Calculations on a free-standing (011) film of 5 cation layers cut from polar orthorhombic (Pmn21) HfO2 (indexed on a 3.4 × 5.1 × 3.8 Å cell, with 2 H2O taken up on each face per 43 Å² cell, faces named by its polarization as cut) with r2SCAN+rVV10 (remark: not checked against measurements; the film left that phase as it relaxed, and what it became depends on the search) yield a mean bond length of OH bound to 2 cations (at the polarization's positive face) of 2.18 Å, a mean Bader charge of OH bound to 2 cations (at the polarization's positive face) of -0.69 e, a mean bond length of H2O bound to 1 cation (at the polarization's positive face) of 2.29 Å and a mean Bader charge of H2O bound to 1 cation (at the polarization's positive face) of 0.02 e.
Calculations on a T-phase (P42/nmc) Hf$_{0.5}$Zr$_{0.5}$O$_{2}$ (101) film with 5 layers of metal ions and vacuum on both sides (indices based on a 3.6 × 3.6 × 5.2 Å unit cell, layered Hf/Zr ordering, 1 adsorbed H$_{2}$O per face, 45 Å² surface cell) with r2SCAN+rVV10 (remark: not checked against measurements; sensitive to the arrangement of H) yield a mean bond length of OH bound to 2 cations (at the face with the higher vacuum level) of 2.20 Å and a mean Bader charge of OH bound to 2 cations (at the face with the higher vacuum level) of -0.70 e.
With r2SCAN+rVV10, we obtain for a free-standing (011) film of 8 cation layers cut from polar orthorhombic (Pca21) ZrO2 (polar axis c, 1×2 cell, with 3 × (OH⁻ added on the positive face and H⁺ added on the negative face) per 76 Å² cell) (remark: not checked against measurements; it may have no barrier to the lower form; only metastable) a mean bond length of OH bound to 2 cations (at the polarization's positive face) of 2.21 Å and a mean Bader charge of OH bound to 2 cations (at the polarization's positive face) of -0.72 e.